At the PBE+D3(BJ) level, a sheet of 1T-SnSe2 in P-3m1 (2 layers) shows an electron affinity χ of 5.29 eV. As measured, SnSe2 (P-3m1) has an electron affinity of 5.18 eV (n-type).
According to vdW-DF, the (11-20) surface of AlBN2 in P3m1 (8.6 Å film) has an electron affinity χ of 2.49 eV.
At the DFT-HSE06 level, the (11-20) facet of NaBiS2 (sodium bismuth sulfide) in R-3m, no. 166 (d_slab = 6.1 Å) shows an electron affinity χ of 3.90 eV.
At the vdW-DF-cx level, the (010) Rh2O3(II)-type In2O3 surface (d_slab = 11.2 Å) shows an electron affinity χ of 6.25 eV. In the lab, In2O3 (Ia-3) shows an electron affinity of 4.5 eV.
According to DFT-r2SCAN, the (11-20) surface of Mg2CdZnO4 in P3m1 (5.0 Å film) has an electron affinity χ of 3.53 eV.
At the DFT (LDA) level, a sheet of AsB in P3m1, no. 156 (4-layer-thick film) (remark: doubtful) shows an electron affinity χ of 4.36 eV.
At the DFT-PBEsol level, the (11-20) CGeSi2 surface in P3m1, no. 156 (d_slab = 8.6 Å) shows an electron affinity χ of 4.50 eV.
At the DFT-PBE level, the (010) Ge3Si2Sn surface in Imm2, no. 44 (hydrogen-terminated film, 6.1 Å thick) shows an electron affinity χ of 3.35 eV.